Calculations on the Sn$_{Hf}$–Sn$_{Hf}$ pair in monoclinic hafnia in P2$_{1}$/c (charge +1, spin 1/2, about C1 symmetry, nucleus: O with 3 Hf at 2.03 to 2.16 Å, 2.83 Å from the atom with the most spin) with DFT-HSE06 yield a spin-up minus spin-down p occupation in the atom's PAW sphere of 0.039 electrons.